[r²SCAN] Ta3NbPt8 (Immm, #71): mean distance from Nb to its 10 nearest neighbours = 2.782 Å
[r²SCAN] TiNb3Co4Si4 (Pm): mean distance from Nb to its 10 nearest neighbours = 2.726 Å, mean distance from Ti to its 10 nearest neighbours = 2.707 Å